Within r²SCAN+rVV10, NbTa5 in Cmmm is found to have a volume per atom of 17.9 Å³/atom.
Within MS-B86bl, Au1 Hf1 Nb2 in P4/mmm (remark: doubtful) is found to have an average band velocity magnitude at EF of 3.147 10⁵ m/s.
As2 O1 S1 Se1 in P1 was studied in rMGGAC, where its average electron effective mass equals 0.31 m₀.
CaMg2SeS2 in Immm was studied in DFT (PBEsol), where its volume per atom equals 20.1 Å³/atom.